DFT results

Formula  Space group  Method  Result
BaPt2Sr  P-6m2  DFT (r2SCAN)  11 component of the elastic stiffness tensor in Voigt notation 79.3 GPa; 12 component of the elastic stiffness tensor in Voigt notation 38.1 GPa; 13 component of the elastic stiffness tensor in Voigt notation 42.6 GPa; 33 component of the elastic stiffness tensor in Voigt notation 126 GPa; 44 component of the elastic stiffness tensor in Voigt notation 19.8 GPa
LaNaO6Se2  P21/c  DFT (r2SCAN)  46 component of the elastic stiffness tensor in Voigt notation -4.1 GPa
InLa4Sn3  Pmm2  DFT (r2SCAN)  11 component of the elastic stiffness tensor in Voigt notation 94.3 GPa; 12 component of the elastic stiffness tensor in Voigt notation 48.1 GPa; 13 component of the elastic stiffness tensor in Voigt notation 25.8 GPa; 22 component of the elastic stiffness tensor in Voigt notation 84.3 GPa; 23 component of the elastic stiffness tensor in Voigt notation 35.0 GPa; 33 component of the elastic stiffness tensor in Voigt notation 113 GPa
Cu2HfSc  P4/mmm  DFT (r2SCAN)  11 component of the elastic stiffness tensor in Voigt notation 153 GPa; 12 component of the elastic stiffness tensor in Voigt notation 93.9 GPa; 13 component of the elastic stiffness tensor in Voigt notation 81.4 GPa; 33 component of the elastic stiffness tensor in Voigt notation 172 GPa; 44 component of the elastic stiffness tensor in Voigt notation 49.0 GPa; 66 component of the elastic stiffness tensor in Voigt notation 59.7 GPa